Calculated properties

Crystal, Case, Functional, Remark, ¹⁷O quadrupole coupling constant (C_Q) [MHz]
amorphous InGaZnO₄ generated with a cooling rate of 3 K/ps, "O atom (bonded to 1 Ga and 3 Zn at 1.85 to 2.12 Å), quenched, defect-free, sample ID 5", r²SCAN with semicore states, such values missed their lab check; a learned potential made the glass, -3.47